Calculated properties

- Ba-Pd-In compound BaPd<sub>3</sub>In<sub>2</sub> (space group P6/mmm, no. 191): r²SCAN E<sub>form</sub> -0.69 eV atom⁻¹
- BeGeSb<sub>2</sub> (space group I-42d, no. 122): r2SCAN+rVV10 E<sub>form</sub> 0.02 eV atom⁻¹
- Ti-Mo-Co compound Ti<sub>4</sub>MoCo (space group Cmmm, no. 65): r²SCAN E<sub>form</sub> -0.12 eV atom⁻¹
- Ba<sub>8</sub>SrAu<sub>4</sub>TaO<sub>16</sub> (space group P1, no. 1): r²SCAN E<sub>form</sub> -2.16 eV atom⁻¹